Simulation summary

PBEsol+DMFT run on manganese aluminum silicide (MnAlSi) (#62) finished: largest paramagnetic-state d-shell local moment at long times = 0.081 μ_B, maximum instantaneous local moment of a d shell = 1.724 μ_B
PBEsol+DMFT run on Mn-Fe-Hf-Sn compound MnFeHfSn₂ (#119) finished: largest paramagnetic-state d-shell local moment at long times = 3.229 μ_B, maximum instantaneous local moment of a d shell = 3.429 μ_B
PBEsol+DMFT run on Nb4Re (I4/m) finished: largest paramagnetic-state d-shell local moment at long times = 0.081 μ_B, maximum instantaneous local moment of a d shell = 1.726 μ_B, QP mass enhancement = 1.088
PBEsol+DMFT run on Zr-V-Mo-Ir compound Zr₄VMo₅Ir₂ (#38), shear strain of +3.6% between the [100] and [001] directions finished: largest paramagnetic-state d-shell local moment at long times = 0.199 μ_B, maximum instantaneous local moment of a d shell = 1.872 μ_B, QP mass enhancement = 1.082
PBEsol+DMFT run on ZnMnPd6 (P4/mmm) finished: largest paramagnetic-state d-shell local moment at long times = 4.066 μ_B, maximum instantaneous local moment of a d shell = 4.150 μ_B
PBEsol+DMFT run on platinum manganese lead oxide (PtMnPb₂O₆) (#148) finished: largest paramagnetic-state d-shell local moment at long times = 2.985 μ_B, maximum instantaneous local moment of a d shell = 3.179 μ_B
PBEsol+DMFT run on cobalt copper phosphide (Co₅CuP) (#123) finished: largest paramagnetic-state d-shell local moment at long times = 1.565 μ_B, maximum instantaneous local moment of a d shell = 1.841 μ_B
PBEsol+DMFT run on Mo₂NbSe₄Te₂ (#187), under uniaxial strain of +0.8% in the [11-20] direction finished: largest paramagnetic-state d-shell local moment at long times = 0.281 μ_B, maximum instantaneous local moment of a d shell = 1.769 μ_B, QP mass enhancement = 1.125
PBEsol+DMFT run on BaLaFeTiO6 (I-4) (remark: not the ground state) finished: largest paramagnetic-state d-shell local moment at long times = 4.665 μ_B, maximum instantaneous local moment of a d shell = 4.697 μ_B
PBEsol+DMFT run on Co-Pt-Cu compound Co₄Pt₅Cu (#123), +1% biaxial strain parallel to (001) finished: largest paramagnetic-state d-shell local moment at long times = 1.356 μ_B, maximum instantaneous local moment of a d shell = 1.830 μ_B, QP mass enhancement = 2.865
PBEsol+DMFT run on manganese platinum telluride (MnPtTe) (#160), under uniaxial strain of -1% in the [1-100] direction finished: largest paramagnetic-state d-shell local moment at long times = 4.176 μ_B, maximum instantaneous local moment of a d shell = 4.236 μ_B
PBEsol+DMFT run on Ti-Fe-Al compound Ti₄FeAl₅ (#123) finished: largest paramagnetic-state d-shell local moment at long times = 0.332 μ_B, maximum instantaneous local moment of a d shell = 1.672 μ_B, QP mass enhancement = 1.347
PBEsol+DMFT run on CuBC4N4 (P-43m) finished: largest paramagnetic-state d-shell local moment at long times = 0.001 μ_B, maximum instantaneous local moment of a d shell = 0.322 μ_B
PBEsol+DMFT run on Mg2MnSe3 (Imm2), at 2 GPa finished: largest paramagnetic-state d-shell local moment at long times = 4.789 μ_B, maximum instantaneous local moment of a d shell = 4.811 μ_B
PBEsol+DMFT run on B20 MnGe finished: largest paramagnetic-state d-shell local moment at long times = 1.273 μ_B, maximum instantaneous local moment of a d shell = 2.293 μ_B, QP mass enhancement = 2.749
PBEsol+DMFT run on palladium nickel indium antimonide (PdNi₂InSb) (#156), +3% biaxial strain parallel to (0001) finished: largest paramagnetic-state d-shell local moment at long times = 0.110 μ_B, maximum instantaneous local moment of a d shell = 0.993 μ_B, QP mass enhancement = 1.336